Calculated properties

DFT-HSE06 gives O on F's site next to O on F's site in CaF2 (Fm-3m) (in its lowest form at each charge) (remark: the supercell may bias an open shell's anisotropy; not checked against measurements) a slope of the formation energy with tensile biaxial strain in the (001) plane (charge +1, Fermi level at the valence band top, minimum over orientations) of -107 meV/%, a slope of the formation energy with tensile biaxial strain in the (001) plane (charge +1, Fermi level at the valence band top, maximum over orientations) of -37 meV/%, a slope of the formation energy with tensile strain under uniaxial stress along [110] (charge +1, Fermi level at the valence band top, minimum over orientations) of -49 meV/% and a slope of the formation energy with tensile strain under uniaxial stress along [110] (charge +1, Fermi level at the valence band top, maximum over orientations) of -6 meV/%.
DD-r2SCAN predicts that the yttrium-zinc pair (Y_Al–Zn_Al) in corundum (Al2O3) (in its lowest form at each charge) (remark: the supercell may bias an open shell's anisotropy; not checked against measurements) has a slope of the formation energy with tensile biaxial strain in the (001) plane (charge +1, Fermi level at the valence band top) of -571 meV/%, a slope of the formation energy with tensile strain under uniaxial stress along [100] (charge +1, Fermi level at the valence band top, minimum over orientations) of -244 meV/% and a slope of the formation energy with tensile strain under uniaxial stress along [100] (charge +1, Fermi level at the valence band top, maximum over orientations) of -165 meV/%.
DFT-HSE06 gives the aluminum-chlorine pair (Al_Zr–Cl_O) in m-ZrO2 (in its lowest form at each charge) (remark: the supercell may bias an open shell's anisotropy; unreliable, as a carrier is only weakly bound; not checked against measurements) a slope of the formation energy with tensile biaxial strain in the (001) plane (charge -1, Fermi level at the valence band top) of -24 meV/% and a slope of the formation energy with tensile strain under uniaxial stress along [100] (charge -1, Fermi level at the valence band top) of -60 meV/%.
DD-r2SCAN gives the titanium-vacancy pair (Ti_Mg–V_Mg) in rocksalt MgO (in its lowest form at each charge) (remark: the supercell may bias an open shell's anisotropy; not checked against measurements) a slope of the formation energy with tensile biaxial strain in the (001) plane (charge -2, Fermi level at the valence band top, minimum over orientations) of -144 meV/%, a slope of the formation energy with tensile biaxial strain in the (001) plane (charge -2, Fermi level at the valence band top, maximum over orientations) of -103 meV/%, a slope of the formation energy with tensile strain under uniaxial stress along [110] (charge -2, Fermi level at the valence band top, minimum over orientations) of -67 meV/% and a slope of the formation energy with tensile strain under uniaxial stress along [110] (charge -2, Fermi level at the valence band top, maximum over orientations) of -41 meV/%.
DD-r2SCAN gives Y on Hf's site next to a vacancy of O in HfZrO4 (Pc) (an ordered alloy, in its lowest form at each charge) (remark: the supercell may bias an open shell's anisotropy; not checked against measurements) a slope of the formation energy with tensile biaxial strain in the (001) plane (charge 0) of -65 meV/% and a slope of the formation energy with tensile strain under uniaxial stress along [100] (charge 0) of -19 meV/%.
DD-r2SCAN gives the yttrium-yttrium pair (Y_Hf–Y_Hf) in zircon-type HfSiO4 (in its lowest form at each charge) (remark: the supercell may bias an open shell's anisotropy; not checked against measurements) a slope of the formation energy with tensile biaxial strain in the (001) plane (charge -1, Fermi level at the valence band top) of -400 meV/%, a slope of the formation energy with tensile strain under uniaxial stress along [100] (charge -1, Fermi level at the valence band top, minimum over orientations) of -212 meV/% and a slope of the formation energy with tensile strain under uniaxial stress along [100] (charge -1, Fermi level at the valence band top, maximum over orientations) of -167 meV/%.
DFT-r2SCAN predicts that the carbon-sodium pair (C_Si–Na_i) in alpha-quartz SiO2 (P3221) (in its lowest form at each charge) (remark: the pair may not be bound; the supercell may bias an open shell's anisotropy; not checked against measurements) has a slope of the formation energy with tensile biaxial strain in the (001) plane (charge +2, Fermi level at the valence band top) of -4 meV/%, a slope of the formation energy with tensile strain under uniaxial stress along [100] (charge +2, Fermi level at the valence band top, minimum over orientations) of -41 meV/% and a slope of the formation energy with tensile strain under uniaxial stress along [100] (charge +2, Fermi level at the valence band top, maximum over orientations) of 69 meV/%.
DFT-r2SCAN gives the lanthanum-tantalum pair (La_Hf–Ta_Hf) in ferroelectric orthorhombic HfO2 (in its lowest form at each charge) (remark: the supercell may bias an open shell's anisotropy; not checked against measurements) a slope of the formation energy with tensile biaxial strain in the (001) plane (charge -1, Fermi level at the valence band top) of -246 meV/% and a slope of the formation energy with tensile strain under uniaxial stress along [100] (charge -1, Fermi level at the valence band top) of -60 meV/%.
HSEsol gives the lithium-tin pair (Li_Ga–Sn_Ga) in beta-Ga2O3 (C2/m) (in its lowest form at each charge) (remark: the supercell may bias an open shell's anisotropy; not checked against measurements) a slope of the formation energy with tensile biaxial strain in the (001) plane (charge +1, Fermi level at the valence band top) of -199 meV/% and a slope of the formation energy with tensile strain under uniaxial stress along [100] (charge +1, Fermi level at the valence band top) of -93 meV/%.
HSEsol gives the aluminum-hydrogen pair (Al_Si–H_i) in zircon-type ZrSiO4 (in its lowest form at each charge) (remark: the supercell may bias an open shell's anisotropy; not checked against measurements) a slope of the formation energy with tensile biaxial strain in the (001) plane (charge +1, Fermi level at the valence band top) of -65 meV/%, a slope of the formation energy with tensile strain under uniaxial stress along [100] (charge +1, Fermi level at the valence band top, minimum over orientations) of -32 meV/% and a slope of the formation energy with tensile strain under uniaxial stress along [100] (charge +1, Fermi level at the valence band top, maximum over orientations) of -30 meV/%.